Computed values

Ga-Zn-O in the amorphous phase (Ga:Zn at. ratio 1:5), H atom (neighbours Zn at 1.58 Å (which has 2 O), Ga at 1.85 Å (4 O); nearest O at 2.48 and 2.56 Å) at an O vacancy with one H 2.4 Å away (charge 0; as H on metal; the missing O was bonded to 1 Ga and 3 Zn; the metals nearest to the vacant site are Ga at 1.7 Å, Zn at 2.1 Å, Zn at 2.1 Å, Zn at 2.5 Å and Ga at 3.2 Å) by DFT (r2SCAN) (remark: a learned potential made the glass; this form is never the stable one in HSE06) → atomic s spin population ρ$_{s}$ in the PAW sphere 0.011 electrons
cubic SrTiO3 (Pm-3m) with Sb on 12.5% of the Ti sites (2.1×10²¹ cm⁻³), periodic array of neutral dopants, at the undoped r2SCAN lattice, no spin-orbit coupling by DFT (r2SCAN) (remark: not checked against measurements; forms that distort the whole host were lower) → number of free electrons per dopant atom 1